Simulation summary

crystal, symmetry, functional, universal anisotropy index
Zr2Ni2Pd2InAl, P-4m2, r2SCAN meta-GGA, 0.29
Hf2TiNbO, P4/mmm, r2SCAN meta-GGA, 0.79
Sc3Hf3FeBi2, P-62m, r2SCAN meta-GGA, 0.16
CaMn2Si2C, P4/mmm, r2SCAN meta-GGA, 0.29
LaIr2Sb2, P4/nmm, r2SCAN meta-GGA, 0.19
Ni4CuAl3, P4/mmm, r2SCAN meta-GGA, 6.7
Ca11Re4O24, I41, r2SCAN meta-GGA, 0.50
Y2Pd4GeSi3, P-4m2, r2SCAN meta-GGA, 0.31